Crystal; Symmetry; Functional; Remark; NAC-corrected ω_max at Γ [cm⁻¹]
1T-titanium diselenide; P-3m1, No. 164; optB86b-vdW; the same as without the splitting, since it is a metal in optB86b-vdW; 297